{"formula": "Ba4CuAu3As4", "sg": "Imm2", "xc": "DFT (r2SCAN)", "energy of mixing ΔE_mix (reference states: BaCuAs and BaAuAs, both in space group P63/mmc) [meV/atom]": 5.301}